Computed values

r2SCAN with independent particles and HSE06's gap predicts that pseudowollastonite-type SrGeO3 has a Abbe number of 50.2, a spread of the onset of absorption between polarisations of 0.32 eV, an electronic permittivity by independent particles of 2.81, a limiting solar efficiency of a film 500 nm thick of 0.0 % and an absorption coefficient at 589 nm of 0.00 per μm. r2SCAN with independent particles and HSE06's gap predicts that Y2Hf2O5S2 [#139] has a Abbe number of 24.5, a spread of the onset of absorption between polarisations of 0.81 eV, an electronic permittivity by independent particles of 4.74, a limiting solar efficiency of a film 500 nm thick of 0.3 % and an absorption coefficient at 589 nm of 0.00 per μm. r2SCAN with independent particles and HSE06's gap predicts that SrCaYBiO6 [#2] has a Abbe number of 24.6, a spread of the onset of absorption between polarisations of 0.04 eV, an electronic permittivity by independent particles of 3.92, a limiting solar efficiency of a film 500 nm thick of 0.0 % and an absorption coefficient at 589 nm of 0.00 per μm. r2SCAN with independent particles and G0W0's gap gives Mg4CdTe5 [I-4] a Abbe number of 15.2, a spread of the onset of absorption between polarisations of 0.00 eV, an electronic permittivity by independent particles of 5.01, a limiting solar efficiency of a film 30 nm thick of 0.128 % and an absorption coefficient at 589 nm of 0.00 per μm. r2SCAN with independent particles and HSE06's gap predicts that orthorhombic LaGaO3 [#62] has a Abbe number of 43.5, a spread of the onset of absorption between polarisations of 0.10 eV, an electronic permittivity by independent particles of 4.24, a limiting solar efficiency of a film 500 nm thick of 0.0 % and an absorption coefficient at 589 nm of 0.00 per μm. r2SCAN with independent particles and HSE06's gap gives ordered Sc0.25Al0.75N [#38] a Abbe number of 27.8, a spread of the onset of absorption between polarisations of 0.09 eV, an electronic permittivity by independent particles of 4.69, a limiting solar efficiency of a film 500 nm thick of 0.0 % and an absorption coefficient at 589 nm of 0.00 per μm. r2SCAN with independent particles and HSE06's gap gives melilite-type Sr2MgGe2O7 a Abbe number of 50.2, a spread of the onset of absorption between polarisations of 0.21 eV, an electronic permittivity by independent particles of 2.83, a limiting solar efficiency of a film 500 nm thick of 0.0 % and an absorption coefficient at 589 nm of 0.00 per μm. r2SCAN with independent particles and HSE06's gap gives YAlGeO5 [#55] a Abbe number of 57.4, a spread of the onset of absorption between polarisations of 0.24 eV, an electronic permittivity by independent particles of 3.43, a limiting solar efficiency of a film 500 nm thick of 0.0 % and an absorption coefficient at 589 nm of 0.00 per μm. r2SCAN with independent particles and HSE06's gap predicts that Ca2AlNbO6 [P21/c] has a Abbe number of 31.0, a spread of the onset of absorption between polarisations of 0.02 eV, an electronic permittivity by independent particles of 4.13, a limiting solar efficiency of a film 500 nm thick of 0.0 % and an absorption coefficient at 589 nm of 0.00 per μm. r2SCAN with independent particles and HSE06's gap predicts that spinel ZnIn2O4 [#227] has a Abbe number of 22.0, a spread of the onset of absorption between polarisations of 0.00 eV, an electronic permittivity by independent particles of 3.84, a limiting solar efficiency of a film 500 nm thick of 1.8 % and an absorption coefficient at 589 nm of 0.00 per μm. r2SCAN with independent particles and HSE06's gap predicts that Ga8GeO14 [#26] has a Abbe number of 37.1, a spread of the onset of absorption between polarisations of 0.15 eV, an electronic permittivity by independent particles of 3.07, a limiting solar efficiency of a film 500 nm thick of 0.3 % and an absorption coefficient at 589 nm of 0.00 per μm. r2SCAN with independent particles and HSE06's gap predicts that YAl7N8 [#8] has a Abbe number of 35.5, a spread of the onset of absorption between polarisations of 0.29 eV, an electronic permittivity by independent particles of 4.35, a limiting solar efficiency of a film 500 nm thick of 0.0 % and an absorption coefficient at 589 nm of 0.00 per μm. r2SCAN with independent particles and G0W0's gap predicts that Cd4BeS5 [#82] has a Abbe number of 14.8, a spread of the onset of absorption between polarisations of 0.02 eV, an electronic permittivity by independent particles of 5.09 and an absorption coefficient at 589 nm of 0.00 per μm. r2SCAN with independent particles and HSE06's gap predicts that La2Sn2O7 [Fd-3m] has a Abbe number of 38.3, a spread of the onset of absorption between polarisations of 0.00 eV, an electronic permittivity by independent particles of 3.92, a limiting solar efficiency of a film 500 nm thick of 0.0 % and an absorption coefficient at 589 nm of 0.00 per μm. r2SCAN with independent particles and HSE06's gap predicts that KYGeS4 [#4] has a Abbe number of 18.1, a spread of the onset of absorption between polarisations of 0.27 eV, an electronic permittivity by independent particles of 4.71, a limiting solar efficiency of a film 500 nm thick of 0.6 % and an absorption coefficient at 589 nm of 0.00 per μm. r2SCAN with independent particles and HSE06's gap gives Pb(C3H2O2N3)Br·H2O [Pna21] a Abbe number of 27.3, a spread of the onset of absorption between polarisations of 0.17 eV, an electronic permittivity by independent particles of 3.24, a limiting solar efficiency of a film 500 nm thick of 0.0 % and an absorption coefficient at 589 nm of 0.00 per μm.